formula & symmetry & system & functional & remark & result \\
\hline
Au & Fm-3m & +1.5% uniaxial strain along [111] & optB86b-vdW & doubtful: the k-mesh, or the interpolation on it, may be too coarse & E$_{strain}$ 0.089 meV/atom; uniaxial tensile stress (negative in compression) 0.703 GPa \\
BaCaMgTe3 & Cmcm & +3% biaxial strain in the (100) plane & DFT-PBEsol & - & E$_{strain}$ 7.710 meV/atom; mean in-plane normal stress in the tension-positive convention 1.177 GPa \\
Al4 Ga1 In1 P6 & P3m1 & -3% biaxial strain parallel to (0001), zero out-of-plane strain & GFN1-xTB (tight binding) & - & E$_{strain}$ 22.96 meV/atom; mean in-plane normal stress in the tension-positive convention -5.877 GPa \\
Ga2 In1 N3 & Imm2 & +2% biaxial strain parallel to (100), zero out-of-plane strain & GFN1-xTB (tight binding) & - & E$_{strain}$ 7.453 meV/atom; mean in-plane normal stress in the tension-positive convention 4.030 GPa \\
Al2 In1 N3 & P3m1 & +3% strain along [0001], no Poisson relaxation & DFT-PBEsol & - & E$_{strain}$ 12.06 meV/atom; uniaxial tensile stress (negative in compression) 10.80 GPa \\
Cd1 Mg2 Se4 Zn1 & Cm & +3% (010) biaxial strain & SOGGA & - & E$_{strain}$ 11.81 meV/atom; mean in-plane normal stress in the tension-positive convention 2.551 GPa \\
chromium disilicide & Fddd & +3% biaxial strain parallel to (001), zero out-of-plane strain & r²SCAN+rVV10 & - & E$_{strain}$ 28.90 meV/atom; mean in-plane normal stress in the tension-positive convention 12.27 GPa \\
Al4 As3 N1 & Amm2 & +2% (010) biaxial strain & GFN1-xTB (tight binding) & doubtful: it relaxed to a cell whose proportions differ from the given one's by over 8% & E$_{strain}$ 3.848 meV/atom; mean in-plane normal stress in the tension-positive convention 1.577 GPa \\
B3 beryllium selenide & - & -2.4% (111) biaxial strain & GFN1-xTB (tight binding) & - & E$_{strain}$ 14.70 meV/atom; mean in-plane normal stress in the tension-positive convention -6.055 GPa \\
Al5 As4 Sb1 & I$\bar{4}$m2 & [001] axis strained uniaxially by +0.5% & PET-OMat-S+D3(BJ) (machine-learned potential) & - & E$_{strain}$ 0.115 meV/atom; uniaxial tensile stress (negative in compression) 0.318 GPa \\
ditantalum pentoxide & Pmmn & -3% biaxial strain parallel to (001), zero out-of-plane strain & r²SCAN+SOC & - & E$_{strain}$ 46.09 meV/atom; mean in-plane normal stress in the tension-positive convention -18.44 GPa \\
ilmenite-type zinc tin trioxide & - & -1.5% (0001) biaxial strain & DFT (r2SCAN) & - & E$_{strain}$ 6.162 meV/atom; mean in-plane normal stress in the tension-positive convention -5.835 GPa \\